Relaxed structures from a DFT study of interstitial Pt in Zn4SeS3 (P-43m)

They can include metastable forms and reference structures, such as a clean host or a free molecule. Learned potentials proposed many of the starting structures, and made any amorphous part.

A periodic cell (PtS18Se6Zn24, charge +4), relaxed in r2SCAN:
49
Lattice="-5.4591 -5.4591 5.4591 -5.4591 5.4591 5.4591 -5.4591 0 -10.9182" pbc="T T T"
S -8.189 0.021 -8.164
Zn -6.867 1.413 -6.864
Se -10.851 -5.405 -5.477
S -8.192 -2.872 -5.465
Se -5.477 0.031 -5.473
S -8.192 2.943 -5.459
Se -10.912 0.031 -5.445
Zn -9.516 1.401 -4.052
Zn -6.794 -1.377 -4.005
Zn -9.717 -3.861 -3.865
S -8.192 0.018 -2.751
S -10.819 2.87 -2.847
S -5.419 -2.667 -2.711
S -2.681 -0.005 -2.7
S -11.015 -2.597 -2.625
S -13.717 0.051 -2.561
S -5.337 2.616 -2.612
Zn -12.13 1.617 -1.604
Zn -6.759 -3.935 -1.359
Zn -9.475 -1.375 -1.404
Zn -4.025 -1.36 -1.368
Zn -6.863 1.365 -1.354
Zn -9.517 4.11 -1.396
S -8.223 2.748 -0.058
S -8.22 -2.725 -0.019
Pt -13.644 0.026 -0.007
Se -5.461 -0.022 -0.004
Se -10.987 0.068 0.007
Zn -4.057 1.363 1.349
Zn -9.457 -4.103 1.406
Zn -6.896 -1.361 1.364
Zn -1.458 -1.375 1.408
Zn -6.911 4.079 1.36
Zn -9.476 1.517 1.47
Zn -12.043 -1.547 1.597
S -13.586 0.041 2.562
S -5.584 2.612 2.606
S -5.505 -2.669 2.712
S -8.242 -0.007 2.692
Zn -4.335 3.875 3.885
Zn -6.901 -3.947 3.994
Zn -4.135 -1.374 4.006
Zn -6.925 1.354 4.048
Zn -9.466 -1.383 4.1
S -8.157 -2.712 5.513
Se -10.922 -0.004 5.455
S -8.161 2.732 5.476
Zn -9.634 1.525 6.81
Zn -6.875 -1.345 6.865

A periodic cell (PtS18Se6Zn24, charge +2), relaxed in r2SCAN:
49
Lattice="-5.4591 -5.4591 5.4591 -5.4591 5.4591 5.4591 -5.4591 0 -10.9182" pbc="T T T"
Zn -6.788 1.223 -6.896
Se -5.301 0.002 -5.471
S -8.177 -2.34 -5.448
S -8.177 2.394 -5.447
Zn -9.513 -3.66 -4.076
Zn -12.264 4.04 -4.079
Zn -6.766 -1.214 -3.977
Zn -9.567 1.222 -3.997
Zn -12.376 -1.373 -3.948
S -10.838 2.762 -2.777
S -10.973 -2.7 -2.66
S -5.43 -2.646 -2.72
S -2.638 0.007 -2.65
S -5.379 2.644 -2.666
S -8.202 0 -2.608
S -13.693 0.028 -2.465
Zn -9.433 4.084 -1.489
Zn -6.79 -3.996 -1.442
Zn -9.546 -1.42 -1.357
Zn -4.017 -1.372 -1.353
Zn -6.851 1.403 -1.325
Zn -12.291 1.803 -1.348
S -8.176 -2.736 -0.014
Se -16.215 0.018 -0.003
Pt -13.632 0.005 0.012
Se -11.053 0.026 0.022
Se -5.447 -0.009 0.012
S -8.186 2.766 -0.01
Zn -4.042 1.403 1.349
Zn -9.402 -4.083 1.439
Zn -12.234 -1.78 1.371
Zn -6.876 -1.375 1.38
Zn -9.549 1.491 1.421
Zn -6.852 4.088 1.409
S -13.574 0.027 2.491
S -2.691 0.002 2.631
S -5.464 -2.647 2.743
S -8.25 0.011 2.672
S -5.513 2.644 2.686
Zn -4.128 -1.212 3.996
Zn -6.947 1.382 4.043
Zn -6.805 -3.969 4.065
Zn -9.496 -1.37 4.071
Zn -4.113 3.684 4.103
S -8.167 -2.693 5.493
Se -10.904 0.025 5.468
Se -5.588 0.002 5.492
S -8.174 2.724 5.495
Zn -9.567 1.464 6.919

A periodic cell (PtS18Se6Zn24, charge +2, atomic moments summing to 1.7 μB), relaxed in r2SCAN:
49
Lattice="-5.4591 -5.4591 5.4591 -5.4591 5.4591 5.4591 -5.4591 0 -10.9182" pbc="T T T"
S -8.188 0 -8.187
Zn -6.866 1.382 -6.858
S -8.189 -2.74 -5.462
Se -10.922 0.006 -5.452
Se -5.454 0.004 -5.468
S -8.188 2.77 -5.46
Zn -9.509 1.379 -4.057
Zn -6.824 -1.388 -4.034
Zn -9.644 -3.916 -3.942
S -10.852 2.802 -2.802
S -10.981 -2.66 -2.661
S -5.443 -2.703 -2.722
S -13.68 0.018 -2.688
S -8.186 -0.001 -2.731
S -2.7 -0.012 -2.716
S -5.377 2.643 -2.654
Zn -12.191 1.549 -1.52
Zn -6.809 -4.011 -1.39
Zn -9.483 -1.399 -1.396
Zn -4.04 -1.391 -1.391
Zn -6.863 1.366 -1.368
Zn -9.5 4.08 -1.397
S -8.194 -2.736 -0.008
Pt -13.646 -0.022 -0.004
Se -10.919 0.023 0.005
Se -5.458 -0.028 0
S -8.204 2.725 -0.025
Zn -9.474 -4.098 1.393
Zn -6.879 -1.392 1.39
Zn -1.436 -1.398 1.397
Zn -4.051 1.365 1.367
Zn -9.503 1.455 1.441
Zn -6.892 4.065 1.368
Zn -12.141 -1.529 1.536
S -5.539 2.642 2.649
S -5.474 -2.704 2.72
S -13.611 0.015 2.685
S -8.217 -0.011 2.714
Zn -4.235 3.927 3.921
Zn -6.871 -4.006 4.018
Zn -4.096 -1.386 4.031
Zn -9.484 -1.394 4.091
Zn -6.902 1.363 4.064
Se -5.455 -5.442 5.449
S -8.17 -2.734 5.481
Se -10.917 -0.009 5.458
S -8.181 2.724 5.465
Zn -9.567 1.449 6.846
Zn -6.876 -1.38 6.856

A periodic cell (PtS18Se6Zn24), relaxed in r2SCAN with forces of up to 0.12 eV/Å left:
49
Lattice="-5.4591 -5.4591 5.4591 -5.4591 5.4591 5.4591 -5.4591 0 -10.9182" pbc="T T T"
Zn -6.863 1.413 -6.939
S -8.221 2.709 -5.569
S -8.232 -2.721 -5.483
Se -5.508 0.017 -5.526
Zn -6.963 -1.347 -4.085
Zn -4.116 1.313 -4.06
Zn -9.595 1.484 -4.142
Zn -9.506 -4.046 -4.049
S -10.929 -2.71 -2.779
S -8.251 0.158 -2.802
S -11.022 2.708 -2.766
S -2.676 0.049 -2.747
S -5.465 2.709 -2.745
Pt -7.032 -2.44 -1.6
Zn -9.53 -1.344 -1.504
Zn -4.013 -1.323 -1.402
Zn -12.403 1.397 -1.429
Zn -6.871 1.425 -1.412
Zn -9.639 3.941 -1.374
Se -10.991 0.007 -0.059
Se -5.46 0.043 0
S -8.204 2.71 -0.01
S -8.405 -2.518 0.232
Zn -12.296 -1.522 1.282
Zn -9.518 1.298 1.333
Zn -1.431 -1.366 1.373
Zn -4.068 1.43 1.389
Zn -6.904 3.994 1.446
Zn -6.844 -1.337 1.458
S -10.661 2.949 2.48
S -13.796 -0.282 2.581
S -5.448 -2.708 2.714
S -2.749 0.013 2.696
S -5.481 2.705 2.749
S -8.202 0.037 2.773
Zn -6.819 -4.041 4.045
Zn -9.469 -1.467 4.015
Zn -4.066 -1.371 4.037
Zn -12.377 0.687 3.987
Zn -6.891 1.424 4.091
S -8.163 -2.75 5.444
Se -5.488 -0.001 5.435
Se -5.462 -5.448 5.451
Se -10.856 -0.161 5.518
S -8.218 2.762 5.452
Zn -6.886 -1.382 6.836
Zn -9.549 1.439 6.82
S -8.242 0.003 8.143
Zn -9.558 -1.375 9.485

A periodic cell (PtS18Se6Zn24, charge -2), relaxed in r2SCAN with forces of up to 0.11 eV/Å left:
49
Lattice="-5.4591 -5.4591 5.4591 -5.4591 5.4591 5.4591 -5.4591 0 -10.9182" pbc="T T T"
Zn -6.968 1.316 -6.906
S -8.25 -2.839 -5.76
S -8.241 2.708 -5.575
Se -10.901 -0.035 -5.453
Se -5.459 -0.003 -5.511
Se -10.815 -5.378 -5.373
Zn -6.891 -1.525 -4.393
Zn -9.533 1.485 -4.077
Zn -4.076 1.315 -3.961
Zn -9.029 -3.596 -3.589
S -11.188 -2.809 -2.811
S -11.012 2.708 -2.759
S -2.678 -0.008 -2.662
S -8.19 0.364 -2.68
Pt -7.658 -2.087 -2.228
Zn -9.819 -1.469 -1.461
Zn -12.359 1.279 -1.546
Zn -3.973 -1.42 -1.364
Zn -6.83 1.551 -1.369
Zn -9.563 3.911 -1.394
Se -10.976 -0.002 0.005
Se -5.483 -0.021 -0.02
S -8.165 2.757 0.071
S -8.254 -2.758 0.267
Zn -12.336 -1.547 1.333
Zn -1.349 -1.33 1.348
Zn -6.869 -1.43 1.43
Zn -9.43 1.33 1.387
Zn -4.108 1.39 1.36
Zn -6.865 4.087 1.435
S -5.483 -2.776 2.705
S -10.872 -2.708 2.729
S -13.705 -0.311 2.675
S -2.805 -0.041 2.659
S -10.609 2.694 2.739
S -5.474 2.723 2.725
S -8.118 -0.003 2.771
Zn -9.507 -1.371 4.023
Zn -4.119 -1.426 3.969
Zn -12.431 1.194 3.953
Zn -6.791 -4.117 4.118
Zn -6.833 1.405 4.099
Zn -4.146 4.112 4.065
S -8.248 -2.771 5.384
Se -10.945 -0.009 5.429
S -8.136 2.722 5.51
Zn -6.95 -1.442 6.758
Zn -9.549 1.413 6.813
S -8.268 -0.068 8.079

A periodic cell (PtS18Se6Zn24, charge -1, atomic moments summing to 0.7 μB), relaxed in r2SCAN:
49
Lattice="-5.4591 -5.4591 5.4591 -5.4591 5.4591 5.4591 -5.4591 0 -10.9182" pbc="T T T"
Zn -6.913 1.368 -6.934
S -8.237 -2.706 -5.629
S -8.235 2.706 -5.58
Se -5.465 0.01 -5.527
Se -10.801 -5.362 -5.361
Zn -6.939 -1.362 -4.215
Zn -9.589 1.49 -4.137
Zn -4.091 1.311 -4.005
Zn -9.046 -3.64 -3.598
S -11.081 -2.715 -2.792
S -8.252 0.207 -2.791
S -11.022 2.704 -2.772
S -2.669 0.008 -2.708
S -5.469 2.704 -2.741
Pt -7.456 -2.403 -2.001
Zn -9.677 -1.362 -1.497
Zn -12.393 1.369 -1.466
Zn -3.996 -1.38 -1.389
Zn -6.88 1.43 -1.415
Zn -9.608 3.91 -1.393
Se -10.985 0.016 -0.022
Se -5.483 -0.006 -0.022
S -8.186 2.708 0.009
S -8.343 -2.644 0.233
Zn -12.313 -1.54 1.29
Zn -1.361 -1.317 1.337
Zn -6.878 -1.386 1.427
Zn -9.487 1.325 1.361
Zn -4.099 1.409 1.365
Zn -6.892 4.01 1.436
S -13.731 -0.321 2.642
S -10.664 2.822 2.614
S -5.484 -2.739 2.694
S -2.779 -0.005 2.664
S -5.479 2.709 2.742
S -8.188 0.005 2.764
Zn -9.496 -1.46 4.006
Zn -4.117 -1.38 3.976
Zn -12.347 0.843 4.025
Zn -6.768 -4.117 4.102
Zn -6.88 1.406 4.075
S -8.205 -2.783 5.399
Se -5.487 -0.014 5.434
Se -10.851 -0.107 5.514
S -8.164 2.751 5.475
Zn -6.947 -1.402 6.778
Zn -9.513 1.452 6.844
S -8.246 -0.02 8.131
Zn -9.606 -1.339 9.524

A periodic cell (PtS18Se6Zn24, charge +1, atomic moments summing to 0.8 μB), relaxed in r2SCAN:
49
Lattice="-5.4591 -5.4591 5.4591 -5.4591 5.4591 5.4591 -5.4591 0 -10.9182" pbc="T T T"
Zn -6.891 1.398 -6.925
S -8.227 2.703 -5.558
S -8.223 -2.734 -5.484
Se -5.482 -0.004 -5.526
Zn -9.54 -4.05 -4.08
Zn -6.975 -1.32 -4.147
Zn -9.604 1.478 -4.145
Zn -4.132 1.296 -4.033
S -10.941 -2.733 -2.767
S -8.25 0.129 -2.793
S -2.664 0.053 -2.76
S -11.02 2.696 -2.766
S -5.458 2.711 -2.751
Pt -7.075 -2.398 -1.642
Zn -9.595 -1.328 -1.516
Zn -3.963 -1.279 -1.375
Zn -12.396 1.383 -1.437
Zn -6.867 1.427 -1.413
Zn -9.622 3.931 -1.412
Se -10.982 -0.008 -0.033
Se -5.454 0.056 -0.002
S -8.205 2.718 -0.014
S -8.343 -2.544 0.209
Zn -12.316 -1.536 1.294
Zn -9.487 1.299 1.308
Zn -1.43 -1.37 1.374
Zn -4.052 1.431 1.409
Zn -6.883 3.997 1.433
Zn -6.824 -1.28 1.492
S -10.689 2.925 2.549
S -13.798 -0.25 2.569
S -5.461 -2.704 2.709
S -2.748 -0.005 2.705
S -5.479 2.707 2.741
S -8.221 0.049 2.781
Zn -9.479 -1.466 4.037
Zn -4.071 -1.38 4.039
Zn -12.388 0.684 3.989
Zn -6.815 -4.035 4.057
Zn -6.87 1.425 4.093
S -8.17 -2.753 5.445
Se -5.485 -0.013 5.441
S -8.211 2.757 5.446
Se -5.469 5.457 5.442
Se -10.86 -0.125 5.513
Zn -6.89 -1.39 6.837
Zn -9.538 1.452 6.832
S -8.238 0.001 8.142
Zn -9.557 -1.377 9.479

A periodic cell (PtS18Se6Zn24, charge +3, atomic moments summing to 0.8 μB), relaxed in r2SCAN with forces of up to 0.10 eV/Å left:
49
Lattice="-5.4591 -5.4591 5.4591 -5.4591 5.4591 5.4591 -5.4591 0 -10.9182" pbc="T T T"
S -8.152 0.018 -8.185
Zn -6.881 1.455 -6.849
S -8.191 -2.912 -5.463
Se -10.841 0.035 -5.498
S -8.19 2.976 -5.461
Se -5.541 0.036 -5.421
Zn -9.503 1.452 -4.069
Zn -6.859 -1.412 -3.988
Zn -9.628 -3.96 -3.783
S -10.834 2.844 -2.797
S -5.473 -2.684 -2.668
S -11.003 -2.619 -2.667
S -8.231 0.02 -2.734
S -2.69 0.01 -2.728
S -5.401 2.653 -2.612
Zn -12.21 1.506 -1.678
Zn -9.539 -1.364 -1.382
Zn -4.033 -1.345 -1.396
Zn -6.831 -3.947 -1.292
Zn -6.897 1.367 -1.349
Zn -9.563 4.087 -1.29
S -8.255 -2.681 0.033
Se -16.262 0.045 -0.035
Pt -13.65 0.022 -0.003
Se -5.463 -0.009 -0.001
Se -11.038 0.054 0.028
S -8.25 2.706 0.009
Zn -4.025 1.365 1.347
Zn -9.511 -4.077 1.421
Zn -1.388 -1.364 1.385
Zn -6.894 -1.343 1.396
Zn -6.908 4.066 1.36
Zn -9.55 1.482 1.5
Zn -12.181 -1.447 1.697
S -5.522 2.651 2.607
S -5.453 -2.684 2.664
S -8.233 0.013 2.729
S -13.635 0.035 2.851
Zn -4.205 4.014 3.756
Zn -6.829 -3.98 3.961
Zn -4.068 -1.414 3.987
Zn -6.87 1.383 4.04
Zn -9.477 -1.393 4.099
S -8.134 -2.753 5.445
S -8.127 2.781 5.426
Se -10.922 -0.006 5.458
Zn -6.821 -1.375 6.749
Zn -9.555 1.512 6.748
S -8.203 0.038 8.065

A periodic cell (PtS18Se6Zn24, charge +3, atomic moments summing to 0.8 μB), relaxed in r2SCAN with forces of up to 0.13 eV/Å left:
49
Lattice="-5.4591 -5.4591 5.4591 -5.4591 5.4591 5.4591 -5.4591 0 -10.9182" pbc="T T T"
Zn -6.835 -1.357 -9.537
Zn -6.78 1.366 -6.876
Zn -9.429 -1.413 -6.844
S -8.111 -2.69 -5.463
Se -5.421 -0.005 -5.431
S -8.044 2.659 -5.384
Zn -9.393 -3.973 -4.056
Zn -12.177 -1.382 -4.08
Zn -9.482 1.386 -4.055
Zn -6.823 -1.374 -4.023
S -10.871 -2.745 -2.751
S -10.889 2.774 -2.802
S -5.466 -2.744 -2.681
S -13.514 0.036 -2.729
S -8.17 0.001 -2.722
S -2.822 0.022 -2.709
Zn -6.948 -3.971 -1.376
Zn -9.514 -1.369 -1.416
Zn -6.86 1.378 -1.385
Zn -12.202 1.509 -1.367
Zn -9.535 4.093 -1.431
Zn -14.64 -1.434 -1.25
Zn -4.164 -1.383 -1.346
S -8.303 2.649 -0.057
S -8.232 -2.691 0.027
Se -10.92 -0.007 -0.007
Se -5.476 0.032 0.104
Zn -7.149 3.979 1.29
Zn -9.589 -3.961 1.394
Zn -6.914 -1.417 1.412
Zn -9.563 1.36 1.445
Zn -12.259 -1.37 1.458
Zn -4.055 1.459 1.45
S -5.441 -2.912 2.742
S -13.628 0.015 2.741
S -2.706 0.021 2.706
S -5.45 2.966 2.745
S -10.911 -2.693 2.826
S -8.18 0.018 2.78
Zn -9.517 -1.355 4.11
Zn -6.849 1.445 4.055
Zn -7.118 -3.967 4.2
Se -5.406 0.031 5.383
S -8.12 2.836 5.386
S -8.232 -2.618 5.566
Se -10.974 0.038 5.589
Zn -9.257 1.506 6.759
Pt -10.906 0.018 8.205
Se -10.841 0.045 10.817

A periodic cell (PtS18Se6Zn24, charge +2), relaxed in r2SCAN:
49
Lattice="-5.4591 -5.4591 5.4591 -5.4591 5.4591 5.4591 -5.4591 0 -10.9182" pbc="T T T"
S -8.198 0.087 -8.121
Zn -6.612 1.388 -6.952
S -8.171 -2.714 -5.561
Se -5.365 -0.063 -5.53
S -7.815 2.743 -5.498
Se -10.913 5.371 -5.461
Zn -9.39 -4.075 -4.094
Zn -6.809 -1.43 -4.147
Zn -12.301 -1.342 -4.058
Zn -9.111 1.394 -4.075
S -10.825 2.763 -2.996
S -10.81 -2.693 -2.862
S -5.499 -2.732 -2.747
S -8.041 -0.04 -2.724
S -2.831 0.012 -2.676
Zn -12.259 1.478 -1.538
Zn -9.404 4.086 -1.495
Zn -6.848 -4.046 -1.365
Zn -9.463 -1.386 -1.439
Zn -14.582 -1.332 -1.352
Zn -4.286 -1.29 -1.409
Zn -6.823 1.446 -1.364
Se -10.864 0.091 -0.135
S -8.187 -2.712 0.001
S -8.186 2.75 0.001
Se -5.516 0.095 0.137
Zn -1.816 -1.296 1.294
Zn -9.528 -4.046 1.369
Zn -6.913 -1.384 1.443
Zn -12.111 -1.293 1.4
Zn -9.555 1.446 1.364
Zn -4.108 1.477 1.535
Zn -6.969 4.086 1.497
S -10.883 -2.73 2.742
S -13.548 0.014 2.677
S -8.325 -0.025 2.725
S -5.565 -2.692 2.862
S -5.524 2.776 2.991
Zn -6.989 -4.074 4.094
Zn -9.569 -1.424 4.132
Zn -4.071 -1.344 4.054
Zn -7.274 1.391 4.109
Se -11.006 -0.064 5.528
Se -5.459 0.184 5.457
S -8.582 2.743 5.493
Pt -5.465 2.785 5.461
S -8.205 -2.705 5.553
Zn -9.764 1.38 6.964
S -8.167 0.093 8.117

A periodic cell (PtS18Se6Zn24, charge +2, atomic moments summing to 1.7 μB), relaxed in r2SCAN:
49
Lattice="-5.4591 -5.4591 5.4591 -5.4591 5.4591 5.4591 -5.4591 0 -10.9182" pbc="T T T"
Zn -6.977 -1.214 -9.396
S -8.257 0.095 -8.117
Zn -9.509 -1.413 -6.861
Zn -6.847 1.443 -6.842
S -8.183 -2.707 -5.458
Se -5.475 0.017 -5.467
Pt -10.917 2.748 -5.457
S -8.237 2.776 -5.449
Zn -6.816 -1.414 -4.055
Zn -9.476 -4.02 -4.016
Zn -9.375 1.273 -3.918
S -10.893 2.774 -2.772
S -10.924 -2.709 -2.732
S -8.109 -0.057 -2.651
S -2.749 0.045 -2.746
S -5.487 2.74 -2.747
Zn -6.837 -4.027 -1.387
Zn -9.523 -1.413 -1.37
Zn -4.057 -1.335 -1.434
Zn -12.307 1.447 -1.395
Zn -6.827 1.435 -1.365
Zn -9.473 4.13 -1.388
S -8.188 -2.733 -0.002
Se -10.937 0.015 -0.029
Se -5.441 0.015 0.024
S -8.189 2.752 -0.003
Zn -9.539 -4.027 1.384
Zn -6.853 -1.414 1.368
Zn -12.32 -1.334 1.435
Zn -9.549 1.434 1.362
Zn -4.072 1.448 1.392
Zn -6.906 4.13 1.384
S -8.264 -0.056 2.647
S -5.453 -2.709 2.731
S -13.629 0.045 2.744
S -10.888 2.739 2.744
S -5.483 2.778 2.767
Zn -6.998 1.276 3.914
Zn -6.903 -4.02 4.015
Zn -9.558 -1.411 4.052
S -8.139 2.77 5.445
Se -5.459 -5.413 5.458
S -8.194 -2.706 5.455
Se -10.9 0.017 5.464
Se -5.46 0.026 5.458
Zn -9.532 1.442 6.843
Zn -6.87 -1.414 6.862
S -8.121 0.095 8.115
Zn -9.404 -1.211 9.395

A periodic cell (PtS18Se6Zn24, charge +1, atomic moments summing to 0.8 μB), relaxed in r2SCAN:
49
Lattice="-5.4591 -5.4591 5.4591 -5.4591 5.4591 5.4591 -5.4591 0 -10.9182" pbc="T T T"
S -8.171 -0.032 -8.13
Zn -6.832 1.407 -6.86
Zn -9.457 -1.397 -6.736
Se -5.443 -0.007 -5.473
S -8.185 2.733 -5.508
S -8.144 -2.761 -5.421
Se -10.925 0.012 -5.449
Se -10.911 5.42 -5.42
Zn -9.527 -4.058 -4.067
Zn -6.839 -1.391 -4.085
Zn -9.521 1.439 -4.101
Zn -4.092 1.328 -3.984
Zn -12.296 4.053 -4.008
S -10.981 -2.738 -2.812
S -8.183 0.032 -2.801
S -2.702 -0.019 -2.721
S -10.899 2.721 -2.719
Zn -9.597 -1.366 -1.562
Zn -6.889 1.488 -1.519
Zn -4.009 -1.459 -1.434
Zn -12.312 1.4 -1.417
Zn -9.508 4.056 -1.412
Pt -6.547 -1.768 -0.394
S -8.445 -2.936 -0.238
Se -10.894 -0.018 -0.056
Se -5.316 0.239 -0.111
S -8.155 2.737 -0.03
Zn -12.312 -1.401 1.313
Zn -9.455 1.349 1.288
Zn -6.846 4.039 1.398
Zn -3.962 1.453 1.572
Zn -6.745 -1.287 1.943
S -10.862 2.689 2.625
S -10.896 -2.672 2.67
S -13.651 -0.054 2.659
S -8.245 0.08 2.85
S -5.469 2.735 2.762
S -5.39 -2.789 2.927
Zn -12.268 1.262 3.925
Zn -9.571 -1.411 4.119
Zn -6.852 1.461 4.147
Zn -6.879 -4.116 4.16
S -8.221 -2.74 5.475
Se -10.938 0.011 5.488
S -8.197 2.76 5.518
Zn -6.902 -1.368 6.834
Zn -9.552 1.435 6.873
S -8.199 0.022 8.178
Zn -9.508 -1.367 9.509

A periodic cell (PtS18Se6Zn24, charge +1, atomic moments summing to 0.8 μB), relaxed in r2SCAN:
49
Lattice="-5.4591 -5.4591 5.4591 -5.4591 5.4591 5.4591 -5.4591 0 -10.9182" pbc="T T T"
Zn -6.878 1.416 -6.9
S -8.255 -2.816 -5.546
Se -5.442 0.04 -5.502
S -8.185 2.717 -5.484
Se -10.926 0.002 -5.446
Zn -7.06 -1.113 -4.238
Zn -9.679 -4.086 -4.089
Zn -9.554 1.456 -4.084
Pt -6.979 -3.473 -3.494
S -10.948 -2.727 -2.76
S -2.703 0.012 -2.749
S -8.246 0.082 -2.723
S -10.944 2.728 -2.728
Zn -9.473 -1.468 -1.467
Zn -12.297 1.325 -1.448
Zn -6.827 1.413 -1.434
Zn -3.939 -1.3 -1.289
Zn -9.581 3.976 -1.346
Zn -7.034 -4.244 -1.129
Se -10.846 -0.048 -0.061
Se -5.474 -0.005 -0.008
S -8.123 2.743 -0.045
S -8.223 -2.727 0.061
Zn -12.27 -1.437 1.334
Zn -9.328 1.286 1.303
Zn -9.539 -4.061 1.447
Zn -6.807 -1.448 1.41
Zn -1.412 -1.411 1.409
Zn -4.073 1.401 1.388
Zn -6.835 4.035 1.426
S -13.706 -0.085 2.639
S -5.427 -2.764 2.727
S -10.912 -2.719 2.723
S -8.116 -0.065 2.735
S -2.731 0 2.711
S -10.511 2.699 2.719
S -5.454 2.707 2.736
Zn -6.855 -4.054 4.049
Zn -9.496 -1.415 4.037
Zn -4.132 -1.322 3.996
Zn -4.052 4.042 4.045
Zn -6.853 1.393 4.057
S -8.196 -2.756 5.44
Se -5.503 5.408 5.419
Se -10.883 -0.048 5.478
S -8.165 2.704 5.481
Zn -6.888 -1.417 6.819
Zn -9.499 1.383 6.858
S -8.192 -0.039 8.163

A periodic cell (PtS18Se6Zn24), relaxed in r2SCAN with forces of up to 0.15 eV/Å left:
49
Lattice="-5.4591 -5.4591 5.4591 -5.4591 5.4591 5.4591 -5.4591 0 -10.9182" pbc="T T T"
Zn -6.85 -1.333 -9.451
S -8.197 0.021 -8.121
Zn -6.847 1.43 -6.838
S -8.192 -2.737 -5.514
Se -5.43 0.013 -5.482
Se -10.887 0.019 -5.385
S -8.155 2.77 -5.442
Zn -6.909 -1.357 -4.176
Zn -9.522 -4.041 -4.113
Zn -12.314 -1.403 -4.05
Zn -9.49 1.447 -4.052
S -10.907 -2.758 -2.757
S -8.173 0.029 -2.76
S -2.767 0.001 -2.676
S -10.9 2.761 -2.73
S -5.738 -2.448 -2.512
Zn -9.457 -1.457 -1.49
Zn -12.351 1.417 -1.492
Zn -6.776 1.375 -1.476
Zn -9.51 4.152 -1.499
Zn -6.883 -4.122 -1.37
Zn -14.982 -1.383 -1.369
Zn -4.058 -1.379 -1.307
Se -10.954 -0.064 -0.199
S -8.043 2.881 -0.198
S -8.227 -2.756 0.015
Se -5.474 0.061 0.077
Zn -9.449 1.466 0.744
Zn -6.849 -1.459 1.342
Zn -9.513 -4.066 1.416
Zn -12.243 -1.357 1.402
Zn -4.083 1.414 1.501
Zn -6.898 4.043 1.517
S -10.874 -2.708 2.715
S -13.622 0.044 2.652
S -5.474 -2.732 2.76
S -5.487 2.734 2.811
S -7.976 -0.234 2.972
Pt -9.729 1.252 3.045
Zn -6.899 -4.034 4.092
Zn -4.098 -1.378 4.078
Zn -9.553 -1.446 4.166
Zn -6.868 1.429 4.163
Se -5.478 -5.446 5.457
S -8.207 -2.772 5.556
Se -10.956 -0.02 5.574
S -8.173 2.781 5.574
Zn -9.533 1.42 6.899
S -8.216 -0.017 8.174

A periodic cell (PtS18Se6Zn24, charge -1, atomic moments summing to 0.7 μB), relaxed in r2SCAN:
49
Lattice="-5.4591 -5.4591 5.4591 -5.4591 5.4591 5.4591 -5.4591 0 -10.9182" pbc="T T T"
Zn -6.963 1.343 -6.913
S -8.224 -2.768 -5.683
Se -5.432 0.027 -5.541
S -8.234 2.714 -5.545
Se -10.807 -5.368 -5.362
Zn -6.829 -1.45 -4.38
Zn -9.578 1.448 -4.126
Zn -4.081 1.307 -3.966
Zn -9.086 -3.63 -3.643
S -11.12 -2.76 -2.778
S -10.986 2.71 -2.766
S -2.691 -0.029 -2.675
S -8.238 0.248 -2.74
S -5.455 2.719 -2.74
Pt -7.598 -2.097 -2.204
Zn -12.359 1.329 -1.515
Zn -9.791 -1.431 -1.402
Zn -4.012 -1.425 -1.364
Zn -6.869 1.459 -1.397
Zn -9.554 3.947 -1.422
Se -10.994 0.015 0.015
Se -5.489 -0.019 -0.016
S -8.184 2.736 0.025
S -8.247 -2.783 0.2
Zn -1.35 -1.334 1.342
Zn -12.349 -1.507 1.352
Zn -6.873 -1.43 1.418
Zn -9.449 1.323 1.362
Zn -4.106 1.395 1.372
Zn -6.874 4.052 1.42
S -5.488 -2.773 2.704
S -13.671 -0.203 2.708
S -8.162 -0.022 2.749
S -2.791 -0.033 2.666
S -10.684 2.677 2.721
S -5.477 2.723 2.731
Zn -9.52 -1.42 4.019
Zn -4.123 -1.414 3.969
Zn -6.794 -4.128 4.115
Zn -12.345 1.166 4.05
Zn -6.865 1.399 4.063
Zn -4.141 4.113 4.073
S -8.234 -2.78 5.396
Se -5.478 -0.036 5.429
Se -10.893 -0.045 5.473
S -8.148 2.723 5.492
Zn -6.943 -1.432 6.765
Zn -9.522 1.417 6.843
S -8.237 -0.053 8.115

A periodic cell (PtS18Se6Zn24, charge +4), relaxed in r2SCAN:
49
Lattice="-5.4591 -5.4591 5.4591 -5.4591 5.4591 5.4591 -5.4591 0 -10.9182" pbc="T T T"
Zn -6.849 -1.362 -9.479
S -8.163 0.023 -8.162
Zn -9.435 -1.372 -6.775
Zn -6.749 1.351 -6.822
Zn -9.268 3.887 -6.608
S -8.142 -2.67 -5.411
Se -5.363 -0.008 -5.389
S -8.046 2.6 -5.323
Zn -9.409 -3.944 -3.99
Zn -12.278 -1.371 -4.038
Zn -6.807 -1.361 -4.015
Zn -9.51 1.349 -4.01
S -10.934 2.735 -2.773
S -10.929 -2.721 -2.731
S -8.171 -0.022 -2.719
S -2.535 0.037 -2.731
Zn -6.935 -3.938 -1.434
Zn -9.54 -1.352 -1.418
Zn -4.078 -1.369 -1.384
Zn -6.827 1.348 -1.432
Zn -9.555 4.079 -1.436
Zn -12.299 1.521 -1.337
Se -16.299 0.042 -0.051
S -8.291 2.607 -0.121
S -8.201 -2.661 -0.021
Se -10.983 -0.006 -0.039
Se -5.418 0.022 0.059
Zn -7.072 3.884 1.179
Zn -9.496 -3.939 1.36
Zn -6.917 -1.367 1.355
Zn -9.58 1.354 1.381
Zn -4.025 1.407 1.449
Zn -12.254 -1.387 1.461
S -5.445 -2.867 2.743
S -13.626 0.008 2.746
S -8.18 0.033 2.737
S -5.442 2.942 2.746
S -10.865 -2.722 2.792
S -10.866 2.733 2.756
Zn -9.499 -1.357 4.047
Zn -6.866 1.409 4.055
Zn -7.009 -3.854 4.299
Se -5.472 0.021 5.434
S -8.074 2.865 5.368
Se -10.963 0.042 5.538
S -8.278 -2.599 5.579
Zn -9.348 1.609 6.644
Pt -10.901 0.025 8.204
S -8.351 0.044 8.213
